With r²SCAN, we obtain for orthorhombic HfTi2N2 (Immm) a shortest Ti–N distance of 2.07 Å and a shortest Hf–N distance of 2.22 Å. With r²SCAN, we obtain for hexagonal La5Si3O13 (P63/m) a shortest Si–O distance of 1.62 Å and a shortest La–O distance of 2.33 Å. With r2SCAN+U, we obtain for paramontroseite VO2 (Pnma) a shortest V–O distance of 1.86 Å. With r²SCAN, we obtain for Ca3YV4O12 (Pm) a shortest V–O distance of 1.86 Å, a shortest Y–O distance of 2.26 Å and a shortest Ca–O distance of 2.30 Å.